With DFT-LDA, we obtain for S-site Br in monoclinic Ag2HgSiSSe3 (Cm, No. 8) (1 of 4 replaced) a calculated energy gap between occupied and unoccupied states of 0.000 eV.
Calculations on Si-site Ga in orthorhombic zinc metasilicate (ZnSiO3) (Ibam, No. 72) (1 of 8 replaced) with HSE06 hybrid DFT yield a ΔE_sub of 5.99 eV.
With vdW-DF-cx, we obtain for a (010) slab of monoclinic manganese gallate (MnGa2O4) (C2/m, No. 12) (film 7.5 angstroms in thickness) (remark: not the ground state) a net magnetic moment μ of 0.71 μB/atom.
Calculations on a (110) slab of cubic TiNb3 intermetallic (Fm-3m, No. 225) (film 18.4 angstroms in thickness) with OFR2 yield a calculated band gap of 0.00 eV.